compound; system; theory; remark; result
NiAl(110) with 6.5 Cl per square nanometre adsorbed on its terrace; etch step *AlCl + *Cl → AlCl2(g) (the Al is an adatom, and takes Cl from the terrace), A = 0.92 nm² per surface cell; r2SCAN+rVV10; not checked against measurements; "barrier height 0.11 eV; reverse barrier from the adsorbed products 0.24 eV"
Be-alloyed rock-salt MgO containing 6 Be in place of Mg per 16 formula units; most stable configuration found, fully relaxed, P1 symmetry, pseudocubic a ≤ b ≤ c; DFT-LDA; "not checked against measurements; the rock-salt cell is probably only metastable; the rock-salt cell is far from its ideal form"; "cell length a 4.157 Å; b lattice parameter 4.165 Å; c-axis lattice constant 4.324 Å; cell volume per formula unit 18.55 Å3; max(abs(α − 90°), abs(β − 90°), abs(γ − 90°)) 7.6 deg"